Simulation summary

When a-Si$_{0.28}$Te$_{0.72}$ is calculated with r2SCAN+rVV10 (remark: a learned potential made the glass), the harmonic c$_V$ at 100 K is 0.171 J g⁻¹ K⁻¹, the harmonic c$_V$ at 150 K is 0.200 J g⁻¹ K⁻¹, the harmonic c$_V$ at 200 K is 0.217 J g⁻¹ K⁻¹, the harmonic c$_V$ at 250 K is 0.227 J g⁻¹ K⁻¹, the harmonic c$_V$ at 300 K is 0.233 J g⁻¹ K⁻¹ and the harmonic c$_V$ at 400 K is 0.240 J g⁻¹ K⁻¹.
We ran r2SCAN+rVV10 on a-Ag$_{0.25}$Te$_{0.66}$Se$_{0.09}$ (remark: a learned potential made the glass) and found that its harmonic c$_V$ at 100 K is 0.180 J g⁻¹ K⁻¹, its harmonic c$_V$ at 150 K is 0.196 J g⁻¹ K⁻¹, its harmonic c$_V$ at 200 K is 0.202 J g⁻¹ K⁻¹, its harmonic c$_V$ at 250 K is 0.205 J g⁻¹ K⁻¹, its harmonic c$_V$ at 300 K is 0.207 J g⁻¹ K⁻¹ and its harmonic c$_V$ at 400 K is 0.209 J g⁻¹ K⁻¹.
We ran r2SCAN+rVV10 on a-Ge$_{0.19}$Te$_{0.42}$S$_{0.39}$ (remark: a learned potential made the glass; the alloy has partly unmixed) and found that its harmonic c$_V$ at 500 K is 0.303 J g⁻¹ K⁻¹ and its harmonic c$_V$ at 600 K is 0.306 J g⁻¹ K⁻¹.
We ran r2SCAN+rVV10 on amorphous hafnium scandium oxynitride (Sc/(Hf+Sc) = 0.48, N/(N+O) = 0.29) (remark: a learned potential made the glass) and found that its harmonic c$_V$ at 500 K is 0.409 J g⁻¹ K⁻¹ and its harmonic c$_V$ at 600 K is 0.423 J g⁻¹ K⁻¹.
We ran r2SCAN+rVV10 on amorphous Hf50Y33Zr17 oxynitride with 22% N (remark: a learned potential made the glass) and found that its harmonic c$_V$ at 100 K is 0.137 J g⁻¹ K⁻¹, its harmonic c$_V$ at 150 K is 0.204 J g⁻¹ K⁻¹, its harmonic c$_V$ at 200 K is 0.256 J g⁻¹ K⁻¹, its harmonic c$_V$ at 250 K is 0.293 J g⁻¹ K⁻¹, its harmonic c$_V$ at 300 K is 0.320 J g⁻¹ K⁻¹ and its harmonic c$_V$ at 400 K is 0.354 J g⁻¹ K⁻¹.
We ran DFT (r2SCAN) on Zr$_{0.67}$Y$_{0.33}$ amorphous alloy (remark: a learned potential made the glass; some cells are partly ordered) and found that its harmonic c$_V$ at 100 K is 0.214 J g⁻¹ K⁻¹, its harmonic c$_V$ at 150 K is 0.245 J g⁻¹ K⁻¹, its harmonic c$_V$ at 200 K is 0.257 J g⁻¹ K⁻¹, its harmonic c$_V$ at 250 K is 0.264 J g⁻¹ K⁻¹, its harmonic c$_V$ at 300 K is 0.267 J g⁻¹ K⁻¹ and its harmonic c$_V$ at 400 K is 0.271 J g⁻¹ K⁻¹.
When a-Zr$_{0.79}$Ti$_{0.21}$O$_2$ is calculated with r2SCAN+rVV10 (remark: a learned potential made the glass), the harmonic c$_V$ at 500 K is 0.584 J g⁻¹ K⁻¹ and the harmonic c$_V$ at 600 K is 0.604 J g⁻¹ K⁻¹.
We ran DFT (r2SCAN) on Fe$_{0.74}$Ta$_{0.1}$Si$_{0.16}$ amorphous alloy (remark: a learned potential made the glass) and found that its harmonic c$_V$ at 100 K is 0.204 J g⁻¹ K⁻¹, its harmonic c$_V$ at 150 K is 0.278 J g⁻¹ K⁻¹, its harmonic c$_V$ at 200 K is 0.318 J g⁻¹ K⁻¹, its harmonic c$_V$ at 250 K is 0.341 J g⁻¹ K⁻¹, its harmonic c$_V$ at 300 K is 0.354 J g⁻¹ K⁻¹ and its harmonic c$_V$ at 400 K is 0.369 J g⁻¹ K⁻¹.
We ran r2SCAN+rVV10 on a-Ti$_{0.46}$Nb$_{0.32}$Ta$_{0.22}$O$_{2.27}$ (remark: a learned potential made the glass) and found that its harmonic c$_V$ at 100 K is 0.184 J g⁻¹ K⁻¹, its harmonic c$_V$ at 150 K is 0.284 J g⁻¹ K⁻¹, its harmonic c$_V$ at 200 K is 0.363 J g⁻¹ K⁻¹, its harmonic c$_V$ at 250 K is 0.423 J g⁻¹ K⁻¹, its harmonic c$_V$ at 300 K is 0.467 J g⁻¹ K⁻¹ and its harmonic c$_V$ at 400 K is 0.525 J g⁻¹ K⁻¹.
We ran r2SCAN+rVV10 on a-In$_{0.64}$Ga$_{0.36}$O$_x$ (remark: a learned potential made the glass) and found that its harmonic c$_V$ at 100 K is 0.175 J g⁻¹ K⁻¹, its harmonic c$_V$ at 150 K is 0.255 J g⁻¹ K⁻¹, its harmonic c$_V$ at 200 K is 0.317 J g⁻¹ K⁻¹, its harmonic c$_V$ at 250 K is 0.362 J g⁻¹ K⁻¹, its harmonic c$_V$ at 300 K is 0.395 J g⁻¹ K⁻¹ and its harmonic c$_V$ at 400 K is 0.436 J g⁻¹ K⁻¹.
When a-Ge$_{0.37}$Sb$_{0.14}$Te$_{0.49}$ is calculated with r2SCAN+rVV10 (remark: a learned potential made the glass), the harmonic c$_V$ at 500 K is 0.232 J g⁻¹ K⁻¹ and the harmonic c$_V$ at 600 K is 0.233 J g⁻¹ K⁻¹.
When a-Ge–Te (50 at.% Ge and 50 at.% Te) is calculated with r2SCAN+rVV10 (remark: a learned potential made the glass), the harmonic c$_V$ at 500 K is 0.246 J g⁻¹ K⁻¹ and the harmonic c$_V$ at 600 K is 0.247 J g⁻¹ K⁻¹.
When amorphous Zr50N40Ir10 is calculated with DFT (r2SCAN) (remark: a learned potential made the glass), the harmonic c$_V$ at 500 K is 0.329 J g⁻¹ K⁻¹ and the harmonic c$_V$ at 600 K is 0.336 J g⁻¹ K⁻¹.
When Co–P amorphous alloy (90 at.% Co and 10 at.% P) is calculated with DFT (r2SCAN) (remark: a learned potential made the glass; some cells are partly ordered), the harmonic c$_V$ at 500 K is 0.430 J g⁻¹ K⁻¹ and the harmonic c$_V$ at 600 K is 0.434 J g⁻¹ K⁻¹.
When a-Ta$_{0.53}$Bi$_{0.47}$O$_{2.03}$ is calculated with r2SCAN+rVV10 (remark: a learned potential made the glass), the harmonic c$_V$ at 500 K is 0.301 J g⁻¹ K⁻¹ and the harmonic c$_V$ at 600 K is 0.310 J g⁻¹ K⁻¹.
We ran r2SCAN+rVV10 on amorphous As35Te65 (remark: a learned potential made the glass) and found that its harmonic c$_V$ at 100 K is 0.182 J g⁻¹ K⁻¹, its harmonic c$_V$ at 150 K is 0.205 J g⁻¹ K⁻¹, its harmonic c$_V$ at 200 K is 0.214 J g⁻¹ K⁻¹, its harmonic c$_V$ at 250 K is 0.219 J g⁻¹ K⁻¹, its harmonic c$_V$ at 300 K is 0.222 J g⁻¹ K⁻¹ and its harmonic c$_V$ at 400 K is 0.225 J g⁻¹ K⁻¹.
We ran DFT (r2SCAN) on Ni$_{0.61}$Mg$_{0.16}$Si$_{0.23}$ amorphous alloy (remark: a learned potential made the glass) and found that its harmonic c$_V$ at 500 K is 0.518 J g⁻¹ K⁻¹ and its harmonic c$_V$ at 600 K is 0.525 J g⁻¹ K⁻¹.
We ran r2SCAN+rVV10 on a-As$_{0.2}$Sb$_{0.22}$Se$_{0.26}$S$_{0.32}$ (remark: a learned potential made the glass) and found that its harmonic c$_V$ at 500 K is 0.336 J g⁻¹ K⁻¹ and its harmonic c$_V$ at 600 K is 0.338 J g⁻¹ K⁻¹.
We ran r2SCAN+rVV10 on amorphous silicon lanthanum oxynitride (La/(Si+La) = 0.07, N/(N+O) = 0.63) (remark: a learned potential made the glass) and found that its harmonic c$_V$ at 100 K is 0.178 J g⁻¹ K⁻¹, its harmonic c$_V$ at 150 K is 0.310 J g⁻¹ K⁻¹, its harmonic c$_V$ at 200 K is 0.429 J g⁻¹ K⁻¹, its harmonic c$_V$ at 250 K is 0.533 J g⁻¹ K⁻¹, its harmonic c$_V$ at 300 K is 0.620 J g⁻¹ K⁻¹ and its harmonic c$_V$ at 400 K is 0.752 J g⁻¹ K⁻¹.
When amorphous silicon magnesium oxynitride (Mg/(Si+Mg) = 0.17, N/(N+O) = 0.67) is calculated with r2SCAN+rVV10 (remark: a learned potential made the glass), the harmonic c$_V$ at 500 K is 0.977 J g⁻¹ K⁻¹ and the harmonic c$_V$ at 600 K is 1.04 J g⁻¹ K⁻¹.
We ran r2SCAN+rVV10 on a-Si–N (86 at.% Si and 14 at.% N, ρ = 2.564 g/cm³) (remark: a learned potential made the glass) and found that its harmonic c$_V$ at 100 K is 0.271 J g⁻¹ K⁻¹, its harmonic c$_V$ at 150 K is 0.434 J g⁻¹ K⁻¹, its harmonic c$_V$ at 200 K is 0.561 J g⁻¹ K⁻¹, its harmonic c$_V$ at 250 K is 0.652 J g⁻¹ K⁻¹, its harmonic c$_V$ at 300 K is 0.718 J g⁻¹ K⁻¹ and its harmonic c$_V$ at 400 K is 0.802 J g⁻¹ K⁻¹.
We ran r2SCAN+rVV10 on amorphous Sb17Te83 (remark: a learned potential made the glass) and found that its harmonic c$_V$ at 500 K is 0.196 J g⁻¹ K⁻¹ and its harmonic c$_V$ at 600 K is 0.196 J g⁻¹ K⁻¹.
When Fe$_{0.37}$Co$_{0.31}$B$_{0.32}$ amorphous alloy is calculated with DFT (r2SCAN) (remark: a learned potential made the glass), the harmonic c$_V$ at 500 K is 0.542 J g⁻¹ K⁻¹ and the harmonic c$_V$ at 600 K is 0.554 J g⁻¹ K⁻¹.
When a-Sn$_{0.53}$Ga$_{0.38}$Zn$_{0.09}$O$_{1.72}$ is calculated with r2SCAN+rVV10 (remark: a learned potential made the glass), the harmonic c$_V$ at 100 K is 0.171 J g⁻¹ K⁻¹, the harmonic c$_V$ at 150 K is 0.257 J g⁻¹ K⁻¹, the harmonic c$_V$ at 200 K is 0.326 J g⁻¹ K⁻¹, the harmonic c$_V$ at 250 K is 0.377 J g⁻¹ K⁻¹, the harmonic c$_V$ at 300 K is 0.415 J g⁻¹ K⁻¹ and the harmonic c$_V$ at 400 K is 0.464 J g⁻¹ K⁻¹.